Simulation summary

DFT-LDA predicts that the (11-20) surface plane of zinc tin nitride (ZnSnN2) [P3m1] (slab thickness = 6.8 Å) (remark: doubtful: it includes the strain energy of another functional's geometry) has a surface energy of 1.4 J/m2.
r2SCAN meta-GGA gives B12P6As3BiSb2 [Pm] a mean separation ⟨d⟩ between antimony and its 4 closest neighbors of 2.214 Å and a mean separation ⟨d⟩ between bismuth and its 4 closest neighbors of 2.272 Å.
DFT (PBEsol) gives F_{O} (next to 1 Cu and 3 Ga) in indium copper gallium oxide (InCuGa2O4) [P-6m2] (1 out of 16) a lattice constant a of 2.992 Å, a c-axis length of 12.50 Å, an average distance from the dopant site to its 4 nearest neighbors of 2.101 Å and a relative change in mean atomic volume of 3.009 %.
DFT (PBEsol) gives In substituting for Hg (next to 3 Se and 1 Te) in Hg2SeTe [R3m] (1 in 14) a substitutional energy of -0.4 eV.
DFT (PBEsol) predicts that the (111) surface plane of Cu3Au-type MnNi3 (slab thickness = 6.1 Å) has a mean nearest-neighbour distance of 2.452 Å, a slab thickness d between the centres of the outermost atoms of 4.156 Å and a shortest interatomic distance of 2.446 Å.
r2SCAN meta-GGA gives N_{i}× in ordered Sc0.5In0.5N [Pm] (24 atoms per supercell) a maximum displacement of a host atom from its unrelaxed position of 0.588 Å.
DFT (PBE) predicts that Ga3P2Sb [Imm2] has a cell volume per atom of 24 Å³/atom.
DFT (PBEsol) predicts that the (010) surface plane of Li2Ga intermetallic [Cmcm] (slab thickness = 14.0 Å) has a near-Fermi-level density of states (DOS, window half-width ≈ 0.2 eV) of 0.385 states/eV per atom.